With LDA, we obtain for AsO₈VY₂ in I-4m2 a bulk modulus of 150 GPa.